r2SCAN predicts that Zn₄Cd₂S₂TeSe₃ (#5) has an average distance from the Cd site to its 4 nearest neighbors of 2.591 angstrom.

HSE06 predicts that Zn₃CdS₂Se₂ (#6) has an average distance from the Cd site to its 4 nearest neighbors of 2.562 angstrom.